compound, space group, theory, result
triclinic C15H14N2O2, "P-1, triclinic", r2SCAN+rVV10, shortest H–O distance 0.99 Å; shortest H–N distance 1.03 Å; shortest C–H distance 1.08 Å; shortest C–O distance 1.23 Å; shortest C–N distance 1.35 Å; shortest C–C bond length 1.38 Å
monoclinic Cs3Bi2PuTe6, "C2/m, monoclinic", r2SCAN+rVV10, shortest Bi–Te distance 3.16 Å; shortest Pu–Te distance 3.17 Å; shortest Cs–Te distance 3.78 Å
tetragonal Ag3FeO4, "I-42m, tetragonal", r2SCAN+U, shortest Fe–O distance 1.83 Å; shortest Ag–O distance 2.23 Å
monoclinic RbKMoS4, "P21/m, monoclinic", r2SCAN+rVV10, shortest Mo–S distance 2.18 Å; shortest K–S distance 3.17 Å; shortest Rb–S distance 3.40 Å
BaAu9Bi2, R-3m, r2SCAN meta-GGA, shortest Au–Au bond length 2.84 Å; shortest Au–Bi distance 3.22 Å; shortest Ba–Au distance 3.31 Å
CeFeF6, Fm-3m, r2SCAN+U, shortest Fe–F distance 1.94 Å; shortest Ce–F distance 2.31 Å
Mn2PaTaO8, Imm2, r2SCAN+U, shortest Mn–O distance 1.82 Å; shortest Ta–O distance 2.02 Å; shortest Pa–O distance 2.12 Å
C3H14N2O11S2U, P2/c, r2SCAN+rVV10, shortest H–O distance 0.99 Å; shortest N–H distance 1.02 Å; shortest H–C distance 1.09 Å; shortest O–S distance 1.46 Å; shortest U–O distance 1.77 Å
trigonal NaInNpBr6, "P-31c, trigonal", r2SCAN+rVV10, shortest Np–Br distance 2.77 Å; shortest Na–Br distance 2.93 Å; shortest In–Br distance 3.19 Å
Sr4V2O4(Se2O5)(SeO3)4, Fdd2, r2SCAN meta-GGA, shortest V–O distance 1.63 Å; shortest Se–O distance 1.67 Å; shortest Sr–O distance 2.48 Å
Ag5ZnGa, P4/mmm, r2SCAN meta-GGA, shortest Ag–Zn distance 2.61 Å; shortest Ag–Ag bond length 2.85 Å; shortest Ag–Ga distance 2.85 Å
orthorhombic TaNiIr, "Cmcm, orthorhombic", r2SCAN meta-GGA, shortest Ni–Ni bond length 2.43 Å; shortest Ni–Ir distance 2.57 Å; shortest Ta–Ir distance 2.62 Å
tetragonal CsEuBi, "P4/nmm, tetragonal", r2SCAN+rVV10, shortest Eu–Bi distance 3.32 Å; shortest Cs–Bi distance 3.89 Å
monoclinic Ba2PbAsP, "P21/m, monoclinic", r2SCAN+rVV10, shortest Pb–P distance 2.64 Å; shortest Pb–As distance 2.98 Å; shortest Ba–P distance 3.10 Å
rhombohedral AgSn2(PO4)3, "R-3, rhombohedral", r2SCAN meta-GGA, shortest P–O distance 1.52 Å; shortest Sn–O distance 2.01 Å; shortest Ag–O distance 2.54 Å
orthorhombic Nb2V3B6, "Cmmm, orthorhombic", r2SCAN meta-GGA, shortest B–B bond length 1.72 Å; shortest V–B distance 2.22 Å; shortest Nb–B distance 2.34 Å
orthorhombic CaFe6Ge6, "Immm, orthorhombic", r2SCAN meta-GGA, shortest Fe–Ge distance 2.49 Å; shortest Ge–Ge bond length 2.50 Å; shortest Ca–Ge distance 2.83 Å
monoclinic C32H30Cl2N6Pd, "C2, monoclinic", r2SCAN+rVV10, shortest H–C distance 1.08 Å; shortest N–N bond length 1.31 Å; shortest N–C distance 1.36 Å; shortest C–C bond length 1.39 Å; shortest Pd–C distance 1.97 Å; shortest Pd–Cl distance 2.38 Å
Pd2Cu2Zn7, Imm2, r2SCAN meta-GGA, shortest Cu–Zn distance 2.48 Å; shortest Pd–Zn distance 2.53 Å
triclinic Yb4Bi3O12, "P1, triclinic", r2SCAN meta-GGA, shortest Bi–O distance 2.09 Å; shortest Yb–O distance 2.18 Å
Ti3CPN, P-3m1, r2SCAN meta-GGA, shortest Ti–N distance 2.10 Å; shortest Ti–C distance 2.12 Å; shortest Ti–P distance 2.49 Å
orthorhombic Rh6CuZn5, "Immm, orthorhombic", r2SCAN meta-GGA, shortest Rh–Cu distance 2.57 Å; shortest Rh–Zn distance 2.57 Å
RhPt8Ga6, R-3, r2SCAN meta-GGA, shortest Pt–Ga distance 2.51 Å; shortest Rh–Ga distance 2.57 Å
orthorhombic FrLaHgSe3, "Cmcm, orthorhombic", r2SCAN+rVV10, shortest Hg–Se distance 2.61 Å; shortest La–Se distance 3.01 Å; shortest Fr–Se distance 3.67 Å